Computed values

Formula	Space group	System	Functional	Remark	Result	observed
MnAl	P4/mmm	Ni substituting for Mn, 25% Ni	OFR2	-	average DOS within approximately ±0.4 eV of the Fermi level 0.756 states/eV per atom; degree of spin polarisation around E_F -55.99 %; M_tot per cell 5.067 μ_B; maximum spin magnetic moment on a single atom 1.786 μ_B	-
scheelite-type YVO4	I41/a	Ag substituting for Y, 1 in 4	DFT-PBEsol	-	M_tot per cell 2 μ_B; maximum spin magnetic moment on a single atom 0.597 μ_B	-
Zn2STe	R3m	-	DFT-HSE06	-	calculated largest E_g near the Fermi energy 1.267 eV; calculated E_LUMO − E_HOMO 1.267 eV	ZnS0.5Te0.5 (alloy): band gap 2.36 eV
La3PdSn3Ge2	P-62m	-	DFT-r2SCAN	-	average DOS within approximately ±0.2 eV of the Fermi level 0.535 states/eV per atom	-
ordered In0.75Ga0.25Te0.125Se0.875	-	2D sheet	DFT-r2SCAN	-	lattice parameter a 4.008 Å; b-axis lattice constant 13.90 Å; thickness d from the bottommost to the topmost atom 5.396 Å	-
MoAl5	R-3c	substitutional lithium on the molybdenum site, 1 in 8	DFT-r2SCAN	-	lattice parameter a 4.906 Å; lattice constant c 26.34 Å; average nearest-neighbor distance at the 12-coordinate dopant site 2.808 Å; relative change in volume per atom 0.625 %	-
NaSmTe2	R-3m	(11-20) surface, 4.5 Å film	PBEsol+SOC	-	E_surf 0.5 J m⁻²	-
PtSSe	R-3m	2D sheet, 1 layer	optB88-vdW	doubtful	EA 4.2 eV	-
CaMg3	P63/mmc	substitutional hafnium on the calcium site, 1 in 12	optB88-vdW	-	average DOS within approximately ±0.4 eV of the Fermi level 0.634 states/eV per atom	-
MgTi2Nb (110) surface	P4/mmm	9.3 Å film	DFT-HSE06	-	work function Φ 4.3 eV	-
Cs2LuAgBr6	Fm-3m	neutral cesium vacancy, 30-atom cell, from the pure elements	SevenNet-l3i5 (machine-learned potential)	-	E_form 3.1 eV	-
Sr2ZnGeN	P21/m	-	OFR2	-	average DOS within approximately ±0.2 eV of the Fermi level 0.550 states/eV per atom	-